{"compound": "O interstitial at the asymmetric Σ75 (3 -4 0)/(2 -11 10) grain boundary in bcc Mo (52.2°)", "system": "site ranked 135 of 142 from the most stable by a learned potential, 0.67 solute atoms per nm²", "method": "r2SCAN", "min. O-Mo interatomic distance, d_min [Å]": 1.92, "Bader charge qB of the O impurity [e]": -1.25, "V_Vor of solute O [Å³]": 10.1}